VCrTe3 in R-3
functional: PBE
remark: doubtful: the cell and its end members may not have kept one structure
mixing enthalpy with respect to R-3 V2Te3 and R-3 Cr2Te3: 21.52 meV per atom

CrV3Te6 in No. 148
functional: PET-OMat-S (machine-learned potential)
remark: doubtful: the cell and its end members may not have kept one structure
mixing enthalpy with respect to R-3 V2Te3 and R-3 Cr2Te3: -15.55 meV per atom